Calculated properties

r2SCAN run on ScNb0.25Ta0.75O4 [P2/c], random alloy finished: ΔEf = -3.5 eV per atom
r²SCAN+U run on Nb2VO6 [P42/mnm, no. 136] finished: ΔEf = -2.9 eV per atom
r2SCAN run on SnS0.738O1.262 [P42/mnm, no. 136], random substitutional alloy (remark: The cell didn't keep the structure that is given, since its atoms moved up to 1.6 Å from their sites, so its values are those of a distorted form) finished: ΔEf = -1.1 eV per atom
r2SCAN run on W0.767V0.233B [Cmcm, no. 63], random substitutional alloy finished: ΔEf = -0.5 eV per atom